DFT results

H8N2O8S2 in P2_1/c, No. 14 by r2SCAN+rVV10 => calculated direct band gap 4.61 eV
Ba2Ir3SbO12 in C2 by r2SCAN => Weiss temperature -565 K
Sr2NiSb2 in C2/m by r2SCAN+rVV10 => 400–700 nm absorption cross section per volume of a sphere in water in the small-particle limit 19 μm²/μm³, 700–1350 nm absorption cross section per volume of a sphere in water in the small-particle limit 6.4 μm²/μm³
AuCoZr4 in P4/mcc, No. 124 by r2SCAN => ωp 1.97 eV, r.m.s. Fermi speed 1.78 ×10⁵ m/s, ρ0 × λ 24.8 ×10⁻¹⁶ Ω m², ħω_p,min 1.88 eV, largest principal plasma frequency 2.15 eV, figure of merit ρλ along the optimal transport axis 21.6 ×10⁻¹⁶ Ω m²
Ca2Cu4Ge3Pt in P-4m2, No. 115 by r2SCAN => number of electrons in occupied 5d states per Pt atom 9.2, barycentre of the filled part of the Pt 5d band referenced to the Fermi energy -3.19 eV, number of electrons in occupied 3d states per Cu atom 9.7, barycentre of the filled part of the Cu 3d band referenced to the Fermi energy -3.32 eV, number of electrons in occupied 4s states per Ge atom 1.6, barycentre of the filled part of the Ge 4s band referenced to the Fermi energy -8.78 eV
Ge2NiP3 in Imm2, No. 44 by r2SCAN => interband ε2 averaged over 800–2500 nm 15
Ba3O6Te in P2_1/c, No. 14 by r2SCAN => hole mass 11° off the c-axis 5.4 m0, effective hole mass parallel to b 7.2 m0, hole mass 11° off the bc-plane normal 11 m0
ahlfeldite (NiSeO3·2H2O) by r2SCAN+U => elastic tensor component C46 -6.4 GPa